Simulation summary

Formula	Case	Method	net spin moment inside the atomic spheres of the SiHF2 at 14.8 fs [μ_B]	net spin moment inside the atomic spheres of the SiHF2 at 31.3 fs [μ_B]	net spin moment inside the atomic spheres of the SiHF2 at 50.8 fs [μ_B]	net spin moment inside the atomic spheres of the SiHF2 at 77.8 fs [μ_B]	net spin moment inside the atomic spheres of the SiHF2 at 115.3 fs [μ_B]
Si(111), with one H on each top Si atom, then modified (added HF: 1.7 per nm²)	recoil ejection of SiHF2 from the surface, kick along the outward normal to the group SiHF2 as a whole, which has 1 Si-Si bond to the surface and whose Si lies 0.65 Å below the highest atom, 1.15 nm² cell at 0 K, one trajectory after a recoil of 4.473 eV	r2SCAN molecular dynamics	0.00	0.00	0.00	0.00	0.36